Calculated properties

| crystal | space group | method | remark | result |
|---|---|---|---|---|
| Cd1 O6 Y2 Zr1 | P2_1/c | DFT-PBEsol | doubtful: it includes the strain energy of another functional's geometry | ΔH_f -3.0 eV/atom |
| HfZrRuN3 | P21/m | revTPSS | - | electronic DOS in a window of about ±0.4 eV centered on the Fermi energy 0.308 states/eV per atom |